When an O vacancy in amorphous In-Ga-Sn oxide (In:Ga:Sn = 1:1:1) (mean over sites) is calculated with r²SCAN (remark: a learned potential made the glass; not checked against measurements), the lowest vacancy hopping barrier for a single hop in the +2 charge state is 0.76 eV.
We ran HSE on H interstitial in amorphous In-Ga-Mg-O (In:Ga:Mg = 1:1:1) (average over sites) (remark: a learned potential made the glass; not checked against measurements) and found that its minimum one-hop energy barrier, proton to another O atom, q = +1 is 0.72 eV.
When an O vacancy holding one H in amorphous In-Sn oxide (In:Sn = 9:1) (average over sites) is calculated with HSE (remark: a learned potential made the glass; not checked against measurements; in r2SCAN it would probably ionise first at most sites), the E_a,min of the single hop from H on metal to hydroxyl, q = +1 is 1.35 eV and the lowest E_m for one H jump from metal to metal, charge +1 is 1.40 eV.
When interstitial hydrogen in amorphous tin zinc oxide (Sn:Zn = 2:1) (average over sites) is calculated with HSE06 (relaxed in HSE06) (remark: a learned potential made the glass; not checked against measurements), the minimum one-hop energy barrier, proton to another O atom, q = +1 is 0.62 eV.
When the O-site F dopant in amorphous InGaZnO (In/Ga/Zn = 2/3/1) (average over sites) is calculated with r²SCAN (remark: a learned potential made the glass; not checked against measurements; a lower hop is often missed; one hop doesn't show how mobile it is), the minimum E_a for a single F hop (q = +1) is 1.53 eV.
We ran HSE on the N2 interstitial in amorphous In-Zn oxide with a cation ratio of In:Zn = 1:1 (mean over near-void sites) (remark: a learned potential made the glass; not checked against measurements; a lower hop is often missed; one hop doesn't show how mobile it is) and found that its lowest activation barrier ΔE‡ for single-step N2 migration (charge 0) is 1.59 eV.
We ran HSE06 (relaxed in HSE06) on O interstitial in amorphous In-Ga-Zn-O (In:Ga:Zn = 1:2:1) (average over sites) (remark: a learned potential made the glass; not checked against measurements; it may sooner change its charge at most sites; a lower hop is often missed) and found that its lowest single-hop barrier (charge 0, the O-O bond passes to another pair of O) is 1.55 eV.